Calculated properties

crystal, space group, system, theory, average DOS within approximately ±0.2 eV of the Fermi level [states/eV per atom], electron spin polarization in an energy window around E_F [%], largest local spin magnetic moment μ_spin [μ_B]
NiCu, C2/m, "(100) surface, 9.9 Å film", PBEsol, 1.048, -59.10, 0.518